1. ScInAlN3 (Imm2), +2.4% uniaxial strain along [001], other dimensions held: DFT (PBEsol) mean distance to the nearest neighbour 2.140 Å, shortest distance from Sc to its first shell of neighbours 2.155 Å, longest distance from Sc to its first shell of neighbours 2.335 Å